Simulation summary

## monoclinic WNb₁₀ in C2/m, No. 12
DFT-r2SCAN results
mean distance from the Nb site to its 8 nearest neighbours: 2.854 Å